{"formula": "Ta(NMe2)5 adsorbed on Si(100)-(2×1), with one OH and one H on each dimer, and every OH on the same side of the row", "case": "molecular adsorbate, areal density 0.85 nm⁻²", "xc": "HSE06-D3//r2SCAN+rVV10", "remark": "not checked against measurements", "binding energy to the surface (negative if bound) [eV]": -0.93}
{"formula": "amorphous In-Ga-Zn oxide (In:Ga:Zn = 3:1:1)", "case": "O atom (bonded to 4 In at 2.14 to 2.27 Å), defect-free, quenched sample 2", "xc": "HSE06 on r2SCAN geometries", "remark": "such values missed their lab check; a learned potential made the glass", "nuclear quadrupole coupling constant C_Q of ¹⁷O [MHz]": 3.06}
{"formula": "SiH3(NEt2) adsorbed on bare α-Al2O3(0001)", "case": "molecular adsorbate, areal density 0.73 nm⁻²", "xc": "RPBE-D3//r2SCAN+rVV10", "remark": "not checked against measurements; partly dissociated, with a bond stretched by over 18%; at best metastable, as a reacted form is lower in r2SCAN+rVV10", "binding energy to the surface (negative if bound) [eV]": -2.20}
{"formula": "gas-phase GeH4 + AlCl3 ligand-exchange product complex before dissociation into GeH3Cl and AlHCl2", "case": "multiplicity: singlet", "xc": "ωB97X-D3(BJ)", "r(Al–H) for the bond made in the reaction [angstrom]": 1.57, "bond order (Mayer) of the Al–H bond formed on going from reactants to products": 0.96}